r2SCAN predicts that orthorhombic B4NbV2 in Immm has a smallest principal value of unscreened ħω_p of 4.62 eV and an energy of the lowest plasmon mode of 23.50 eV.